formula & space group & system & theory & remark & result \\
\hline
SnPb$_{2}$S$_{3}$ & #71 & (010)-oriented surface, 8.8 Å thick & PBEsol & - & surface energy 0.3 J/m2 \\
Sn2SiGe3 & P3m1 & (11-20) surface, 4.2 Å film, hydrogen-capped & LDA & - & calculated smallest direct gap 2.047 eV \\
HfGeSi$_{4}$N$_{8}$ & #82 & neutral O$_{i}$, 28 atoms per supercell, pure elements as reference & r2SCAN & doubtful: it includes the strain energy of another functional's geometry & formation energy 0.0 eV \\
NaLiTaNbS$_{6}$ & #146 & - & PBEsol & doubtful: the cell and its end members may not have kept one structure & energy of mixing from Li2TaNbS6 and Na2TaNbS6 in the R3 structure 12.16 meV/atom \\
InGa$_{5}$As$_{6}$ & #157 & neutral V$_{Ga}$ (site 2 of 2), 36-atom host supercell & PBEsol & - & mean outward shift of the defect site's first shell of neighbours -0.306 Å; largest shift of a host atom 0.326 Å \\
Cu$_{2}$SnMoS$_{6}$ & #146 & neutral Mo$_{Cu}$ (3-fold site), 30-atom host supercell & PBE & - & density of states within about 0.4 eV of the Fermi level 0.449 states/eV per atom \\
SnSTe & #156 & - & PBE+D2 & - & density of states within about 0.4 eV of the Fermi level 0.326 states/eV per atom \\
hcp Fe & - & (0001)-oriented surface, 3.8 Å thick & LDA (VWN) & doubtful & density of states within about 0.2 eV of the Fermi level 1.918 states/eV per atom \\
ordered GaP$_{0.125}$As$_{0.875}$ & #6 & Sn$_{Ga}$ (site 5 of 8), x_Sn = 12.5% & WC & - & calculated gap between filled and empty levels 0.000 eV \\
Ga2SeS & Pmn21 & (110) surface, 10.4 Å film & PET-OMat-S (machine-learned potential) & - & surface energy 0.4 J/m2 \\
MoTaS4 & P-6m2 & neutral Ta-on-Mo antisite, 24-atom cell & PBE+D3(BJ) & - & density of states within about 0.4 eV of the Fermi level 0.449 states/eV per atom \\
CaMgCo4S8 & F-43m & - & LDA & doubtful & hole mass (harmonic mean over directions) 1.667 m_e \\